Computed values

oxygen on a monolayer of Pt on Ru(0001), after 1 L of O2 at 350 K; PET-MAD (a learned potential); differential adsorption energy ΔE$_{diff}$ of the last O adatoms: -0.983 eV; average adsorption energy E$_{ads}$ per oxygen adatom: -1.44 eV